Calculated properties

compound, space group, method, result
TlMoH₂Br₈, P1̄, r2SCAN+U+rVV10 shifted to the HSE06 gap, refractive index at long wavelengths 2.42; electronic permittivity 5.85; refractive index at 589 nm 2.40; birefringence at long wavelengths 0.240; birefringence at 589 nm 1.685; onset of direct absorption at 1 per μm 1.10 eV
Sc₂IrGa₆, Cmmm, r2SCAN, field gradient Vzz (Sc) -2.66 ×10²¹ V/m²; field gradient's asymmetry (Sc) 0.32; quadrupole coupling size (Sc) 14.1 MHz; highest NQR line (Sc) 3.00 MHz
Sc₄Co₂Ir, R3̄m, r2SCAN, states at the Fermi level per eV per atom of its element (Sc 3d) 0.34; states at the Fermi level per eV per atom of its element (Co 3d) 0.23; states at the Fermi level per eV per atom of its element (Ir 5d) 0.063
C14H16N2O8Zn, P-1, r2SCAN+rVV10, electron mass within layers 2.7 m_e; electron density of states mass 3.7 m_e; effective density of conduction states at 300 K 1.8e+20 per cm³; distance to the next conduction band 1.33 eV; hole mass 1.2 m_e; hole mass within layers 0.81 m_e